Calculated properties

Compound  Symmetry  Functional  Result
MgScIr4Ga2  No. 123  HSE  C33 349.3 GPa; C44 123.9 GPa; Poisson's ratio (Voigt–Reuss–Hill average) 0.272
Re3CdGe2  No. 191  r²SCAN  C33 325.7 GPa; C44 60.80 GPa; Poisson's ratio (Voigt–Reuss–Hill average) 0.308; v_L (polycrystal) 4.971 km s⁻¹; S-wave velocity of the polycrystalline material 2.616 km s⁻¹; Θ_D (elastic) 333.1 K
Sn2Sb2Se5  No. 164  rVV10  C33 54.13 GPa; C44 31.06 GPa; Poisson's ratio (Voigt–Reuss–Hill average) 0.257
CaLa5  No. 123  GGA-PBEsol  C33 39.76 GPa; C44 20.55 GPa; Poisson's ratio (Voigt–Reuss–Hill average) 0.246; v_L (polycrystal) 2.807 km s⁻¹; S-wave velocity of the polycrystalline material 1.629 km s⁻¹; Θ_D (elastic) 164.7 K